Within r2SCAN+D3(BJ), a two-dimensional (2D) nanosheet of Ga3P3H2 (space group R3m, rhombohedral) (1 ML) (remark: doubtful) is found to have an ionization energy of 3.62 eV.
The (110) face of InN (space group F-43m, cubic) (10.6 Å thick) was studied in PBEsol, where its ionization energy equals 5.29 eV.
Within PBE, the (11-20) surface of CuPt-ordered Ga2AsSb (space group R3m) (8.3 Å film) (remark: doubtful: it includes the strain energy of another functional's geometry) is found to have an E_surf of 0.41 J m⁻².
Within HSE06@PBE, Te(I) in BiSeI (space group Pnma, orthorhombic) (site fraction 1/8) is found to have a calculated maximum gap around the Fermi energy of 0.978 eV, a calculated E_LUMO − E_HOMO of 0.685 eV, a net spin magnetization integrated over the cell of 1 μ_B and a largest atomic spin magnetic moment of 0.291 μ_B. In experiments on undoped BiSeI (Pnma), the optical gap is 1.32 eV (light polarised E perpendicular to c).
Within SCAN, Ge2Si2N4SO (space group Cm) (remark: doubtful: it includes the strain energy of another functional's geometry) is found to have a ΔE_mix vs. Cm GeSiN2O and Cm GeSiN2S of -54.23 meV per atom.
GeSi2N4 (space group R3m, rhombohedral) was studied in GFN1-xTB (tight binding), where its volume equals 9.4 Å^3/atom.
Within PBEsol, neutral H(i) in HfTiSi2 (space group Pmc2_1, orthorhombic) (32 atoms per supercell) is found to have a maximum change in position of a host atom of 0.059 angstrom.
Within r²SCAN, a neutral Ti interstitial in half-Heusler TiPtGe (space group F-43m) (48-atom cell, from the pure elements) is found to have a formation energy E_f of 1.26 eV.
Si substituting for Ga in LiAg2Ga (space group Fm-3m) (1 in 8) was studied in PBEsol, where its ΔE_sub equals 0.46 eV.
The (11-20) face of SnGe4STe4 (space group R3m, rhombohedral) (8.4 Å thick) was studied in PBEsol, where its E_surf equals 0.32 J m⁻².
In(Cd) (site 2 of 2) in MgCd2S3 (space group P6_3mc, hexagonal) (site fraction 1/12) was studied in PBE (remark: doubtful: the moment doesn't fit the electron count, so bands are partly filled on this k-mesh), where its net spin magnetization integrated over the cell equals 0.778 μ_B and its largest atomic spin magnetic moment equals 0.140 μ_B.
Within WC, a neutral Te-on-Se antisite (site 1 of 4) in WMoSe2Te2 (space group P3m1) (48-atom cell, from the pure elements) (remark: doubtful: it includes the strain energy of another functional's geometry) is found to have a formation energy E_f of 0.71 eV.